inward diffusion of F at the stepped Mo(321) surface, the most weakly bound atom of an adsorbed layer of 10.8 F atoms/nm² (6 per cell), with the others left on the surface, from its most stable site on the surface to that up to 2.15 Å deep by r²SCAN+rVV10 + harmonic transition-state theory on rescaled rev-vdW-DF2 geometries and vibrations (remark: not checked against measurements; a lower route may have been missed) → log10 of the rate constant in s⁻¹ (200 °C) -43.9, log10 of the rate constant in s⁻¹ (300 °C) -34.1, log10 of the rate constant in s⁻¹ (400 °C) -27.2
sublimation Zn2(C9H18NO)2(Et)2(s) → Zn2(C9H18NO)2(Et)2(g) (C9H18NO has SMILES CC1(C)CCCC(C)(C)N1[O-]), molecular crystal, space group P-1, 1 formula unit per primitive cell, an ordered model of a disordered crystal by PBE0-D4//rev-vdW-DF2 (remark: the same calculation in rev-vdW-DF2 missed its lab check on differences between like compounds) → static sublimation energy (no vibrations) 120.5 kJ/mol, sublimation enthalpy at 298 K 117.3 kJ/mol, D4 dispersion part of the static sublimation energy 144.7 kJ/mol
(001)-oriented polar orthorhombic HfO2 (space group Pca2_1) between short-circuited oxygen-terminated IrO2(100) electrodes, 8 cation planes thick, rutile IrO2 strained to fit the film, abrupt single-domain model, polarization counted from cubic fluorite, polarized from bottom to top, with one O moved from the film's outermost layer into the electrode at the top interface, one per 79 Å², neutral cell by spin-polarized r²SCAN+rVV10 on geometries relaxed without spin (remark: the same calculation in r2SCAN+rVV10 missed its lab check; the electrode is strained by up to 5.1%; the film became distorted at an interface) → energy to move that O into the electrode 6.10 eV
orthorhombic ZrSi2 in Cmcm, #63, S in an interstitial position (S(i)), S takes a site of Si and pushes that atom out, under 1 bar each of H2S and H2, if no compound forms by r²SCAN+rVV10 on rescaled r²SCAN geometries (remark: not checked against measurements) → log10 of the solubility in S atoms per host atom (100 °C) -45.5, log10 of the solubility in S atoms per host atom (400 °C) -26.2, log10 of the solubility in S atoms per host atom (800 °C) -17.0